r2SCAN on HSE06 geometries run on monoclinic hafnia (P2₁/c, no. 14), complex formed by a scandium atom occupying a hafnium lattice site and hydrogen in an interstitial position, charge -1, spin 1/2, about C1 symmetry, nucleus: Hf with 7 O at 2.04 to 2.26 Å, 5.79 Å from the atom with the most spin (remark: hardly checked against measurements for such a metal; this charge is never the stable one; the orbital term is left out, and may be large; the isotropic part lacks core polarization) finished: ¹⁷⁷Hf Fermi contact hyperfine interaction = 20.8 MHz, ¹⁷⁷Hf anisotropic hyperfine parameter b (A∥ = a + 2b) = -0.46 MHz